## Ir (111)/ZnO (11−20) (wurtzite structure) interface
r2SCAN+rVV10 with HSE06 band edges results
electron barrier: 0.349 eV
measured: Ir on ZnO: Schottky barrier for electrons = 0.69 eV ((0001) face, Zn-terminated, n-type)

## Pa-3 RuS2 (100) with a Fm-3m Al (100) overlayer
r2SCAN+rVV10 with HSE06 band edges results
remark: this method failed a lab check: a barrier's change between two metals on one substrate
electron barrier: 0.120 eV
hole barrier: 1.63 eV

## Fddd Sc2S3 (001) with a P4/mmm FePt (100) overlayer
r2SCAN+rVV10 with HSE06 band edges results
remark: this method failed a lab check: a barrier's change between two metals on one substrate
electron barrier: 0.253 eV
hole barrier: 1.68 eV

## ML WS2 contacted by Fe (100)
r2SCAN+rVV10 with HSE06 band edges results
remark: this method failed a lab check: a barrier's change between two contacts, against spectra
electron barrier: 0.500 eV
hole barrier: 1.57 eV

## P3_121 GaAsO4 (0001) with a Pm-3m ZrIr3 (111) overlayer
r2SCAN+rVV10 with HSE06 band edges results
remark: this method failed a lab check: a barrier's change between two metals on one substrate
electron barrier: 0.928 eV
hole barrier: 4.38 eV

## Pnma Co2Si(100) on P-1 Mg2V2O7(001)
r2SCAN+rVV10 with HSE06 band edges results
remark: this method failed a lab check: a barrier's change between two metals on one substrate
electron barrier: 0.536 eV
hole barrier: 3.69 eV

## ML MoSe2 contacted by Ni (100)
r2SCAN+rVV10 with HSE06 band edges results
remark: this method failed a lab check: a barrier's change between two contacts, against spectra
electron barrier: 0.812 eV
hole barrier: 0.994 eV

## Yb3Si5 deposited on InAlP2 (001)
r2SCAN with HSE06 band edges results
remark: this method failed a lab check: a barrier's change between two contacts on one III–V crystal; this method failed a lab check: a barrier's change between two nitrides or other such compounds on Si or Ge
electron barrier: 0.330 eV
hole barrier: 1.90 eV

## P63/mmc Zr(0001) on Pnma Sb2Se3(100)
r2SCAN+rVV10 with HSE06 band edges results
remark: this method failed a lab check: a barrier's change between two metals on one substrate
electron barrier: 0.490 eV
hole barrier: 0.851 eV

## P-4m2 AlGaAs2 (112) [zincblende (110)] with a P6/mmm YSi2 (10-10) overlayer, coincidence cell 4
r2SCAN+rVV10 with HSE06 band edges results
remark: this method failed a lab check: a barrier's change between two metals on one substrate
electron barrier: 1.12 eV
hole barrier: 0.627 eV

## R-3m CuAlO2 (01-12) with a Fm-3m Ir (110) overlayer
r2SCAN+rVV10 with HSE06 band edges results
remark: this method failed a lab check: a barrier's change between two metals on one substrate
electron barrier: 1.58 eV
hole barrier: 1.92 eV

## I4_1/amd ScVO4 (110) with a P-6m2 NbN (10-10) overlayer
r2SCAN+rVV10 with HSE06 band edges results
remark: this method failed a lab check: a barrier's change between two metals on one substrate
electron barrier: 1.07 eV
hole barrier: 3.07 eV

## Fm-3m TiC(100) on P-4m2 InGaAs2(100) [zincblende (110)]
r2SCAN+rVV10 with HSE06 band edges results
remark: this method failed a lab check: a barrier's change between two metals on one substrate
electron barrier: -0.430 eV
hole barrier: 0.989 eV

## Ag (001)/YPO4 (100) (zircon structure) interface
r2SCAN+rVV10 with HSE06 band edges results
electron barrier: 3.41 eV

## CuAu (101)/PbF2 (111) (fluorite structure) interface
r2SCAN+rVV10 with HSE06 band edges results
electron barrier: 2.51 eV

## Fm-3m Ag(110) on Fdd2 Ba3P4(010)
r2SCAN+rVV10 with HSE06 band edges results
remark: this method failed a lab check: a barrier's change between two metals on one substrate
electron barrier: 0.361 eV
hole barrier: 0.709 eV

## P-31m BaSb2O6 (11-20) with a Pm-3m HfIr3 (111) overlayer
r2SCAN+rVV10 with HSE06 band edges results
remark: this method failed a lab check: a barrier's change between two metals on one substrate
electron barrier: 0.980 eV
hole barrier: 3.89 eV

## C2/c BiVO4 (010) with a Pnma Ni2Si (100) overlayer
r2SCAN+rVV10 with HSE06 band edges results
remark: this method failed a lab check: a barrier's change between two metals on one substrate
electron barrier: 0.313 eV
hole barrier: 2.83 eV

## P-4m2 Si3Ge (210) [diamond structure (310)] with a Cmcm Zr3AlN (001) overlayer
r2SCAN+rVV10 with HSE06 band edges results
remark: this method failed a lab check: a barrier's change between two metals on one substrate
electron barrier: 0.419 eV
hole barrier: 0.406 eV

## Pa-3 MgTe2 (100) with a Fm-3m Au (100) overlayer, coincidence cell 3
r2SCAN+rVV10 with HSE06 band edges results
remark: this method failed a lab check: a barrier's change between two metals on one substrate
electron barrier: 1.02 eV
hole barrier: 0.720 eV

## P-3m1 Ba5Nb4O15 (0001) with a P-6m2 NbN (10-10) overlayer
r2SCAN+rVV10 with HSE06 band edges results
remark: this method failed a lab check: a barrier's change between two metals on one substrate
electron barrier: 2.98 eV
hole barrier: 1.12 eV

## P2_1/c As2S3 (010) with a Fm-3m Pt (100) overlayer
r2SCAN+rVV10 with HSE06 band edges results
remark: this method failed a lab check: a barrier's change between two metals on one substrate
electron barrier: 1.42 eV
hole barrier: 1.28 eV

## Pnma CaSnO3 (010) with an I4_1/amd YSi2 (001) overlayer
r2SCAN+rVV10 with HSE06 band edges results
remark: this method failed a lab check: a barrier's change between two metals on one substrate
electron barrier: -0.0681 eV
hole barrier: 4.28 eV

## Fm-3m SrTe (100) with a Fm-3m Cu (100) overlayer
r2SCAN+rVV10 with HSE06 band edges results
remark: this method failed a lab check: a barrier's change between two metals on one substrate
electron barrier: 0.580 eV
hole barrier: 1.62 eV

## P-4m2 AlInP2 (001) [zincblende (100)] with an Imm2 Cu2SnTe3 (010) overlayer
r2SCAN+rVV10 with HSE06 band edges results
remark: this method failed a lab check: a barrier's change between two metals on one substrate
electron barrier: 1.60 eV
hole barrier: 0.586 eV

## I-42d SiO2 (001) with a Fm-3m YSe (100) overlayer, coincidence cell 2
r2SCAN+rVV10 with HSE06 band edges results
remark: this method failed a lab check: a barrier's change between two metals on one substrate
electron barrier: 2.39 eV
hole barrier: 5.44 eV

## Fm-3m Pd(111) on P3221 SiO2(10-10), fit 3
r2SCAN+rVV10 with HSE06 band edges results
remark: this method failed a lab check: a barrier's change between two metals on one substrate
electron barrier: 4.08 eV
hole barrier: 3.79 eV
measured: Pd on SiO2 (amorphous): Schottky barrier for electrons = 4.2 eV (film)

## Pm-3m SrTl(111) on R-3m Ba3P2O8(0001)
r2SCAN+rVV10 with HSE06 band edges results
remark: this method failed a lab check: a barrier's change between two metals on one substrate
electron barrier: 1.65 eV
hole barrier: 5.41 eV

## Pmc2_1 AlGaN2 (010) [wurtzite (10-10)] with a Pm-3m HoMg (100) overlayer, coincidence cell 4
r2SCAN+rVV10 with HSE06 band edges results
remark: this method failed a lab check: a barrier's change between two metals on one substrate; 4f levels left out
electron barrier: 1.84 eV
hole barrier: 2.55 eV

## P-3m1 Ti2O(0001) on P41212 SiO2(001), fit 4
r2SCAN+rVV10 with HSE06 band edges results
remark: this method failed a lab check: a barrier's change between two metals on one substrate
electron barrier: 2.59 eV
hole barrier: 4.97 eV

## P-3m1 CaMg2As2 (10-11) with an Im-3m Nb (110) overlayer
r2SCAN+rVV10 with HSE06 band edges results
remark: this method failed a lab check: a barrier's change between two metals on one substrate
electron barrier: 0.238 eV
hole barrier: 1.60 eV

## Fm-3m Pb(111) on I41/a ZrGeO4(112), fit 2
r2SCAN+rVV10 with HSE06 band edges results
remark: this method failed a lab check: a barrier's change between two metals on one substrate
electron barrier: 2.58 eV
hole barrier: 3.24 eV